monoclinic HfO2 [P21/c], Mg on Hf's site next to Y on Hf's site, charge 0, spin 1/2, about C1 symmetry by DD-PBE0 on HSE06 geometries => summed spin population Σρ(Hf) -0.01 electrons, summed spin population Σρ(Mg) 0.00 electrons, summed spin population Σρ(O) 1.01 electrons, summed spin population Σρ(Y) 0.00 electrons
HfZrO$_{4}$ [Pc, no. 7], La$_{Hf}$–La$_{Zr}$ complex, polar o-phase, (001) planes stacked Hf/Zr/Hf/Zr, q = -1, spin state S = 1/2, local symmetry ~C1 by PBEsol on HSE06 geometries (remark: this charge is never the stable one; the defect's images may have set the spin's place) => summed spin population Σρ(Hf) -0.02 electrons, summed spin population Σρ(La) 0.01 electrons, summed spin population Σρ(O) 1.01 electrons, summed spin population Σρ(Zr) -0.01 electrons
hafnon (HfSiO$_{4}$), La$_{Hf}$–V$_{O}$ complex, 0 charge state, S = 1/2, symmetry close to Cs by DD-PBE0 on HSE06 geometries (remark: this charge is never the stable one) => summed spin population Σρ(Hf) 0.05 electrons, summed spin population Σρ(La) 0.08 electrons, summed spin population Σρ(O) 0.31 electrons, summed spin population Σρ(Si) 0.56 electrons